{"compound": "the gas-phase oxidative addition NiCl2 + Si2H6 → Ni(SiH3)2Cl2", "method": "ωB97X-D3(BJ)", "remark": "spin-contaminated", "transition-state entropy at 298 K and 1 bar (relative to the separated reactants, singlet path) [J/(mol K)]": -161.5, "zero-point contribution to the transition-state enthalpy (relative to the separated reactants, singlet path) [kJ/mol]": 3.7}
{"compound": "the gas-phase ligand exchange SiHCl3 + Al(N(CH3)2)3 → SiCl3N(CH3)2 + AlH(N(CH3)2)2", "method": "ωB97X-D3(BJ)", "transition-state entropy at 298 K and 1 bar (relative to the separated reactants, singlet path) [J/(mol K)]": -182.7, "zero-point contribution to the transition-state enthalpy (relative to the separated reactants, singlet path) [kJ/mol]": 5.7}
{"compound": "gas-phase Cl/N(CH3)2 exchange between TaCl5 and Al(N(CH3)2)3 yielding Ta(N(CH3)2)Cl4 and Al(N(CH3)2)2Cl", "method": "ωB97X-D3(BJ)", "transition-state entropy at 298 K and 1 bar (relative to the separated reactants, singlet path, step 2 of 2) [J/(mol K)]": -199.9, "zero-point contribution to the transition-state enthalpy (relative to the separated reactants, singlet path, step 2 of 2) [kJ/mol]": 5.5}
{"compound": "homogeneous gas reaction in which SiBr4 and AlH(CH3)2 swap ligands to yield SiHBr3 and Al(CH3)2Br", "method": "ωB97X-D3(BJ)", "transition-state entropy at 298 K and 1 bar (relative to the separated reactants, singlet path, step 1 of 2) [J/(mol K)]": -170.8, "zero-point contribution to the transition-state enthalpy (relative to the separated reactants, singlet path, step 1 of 2) [kJ/mol]": 6.1}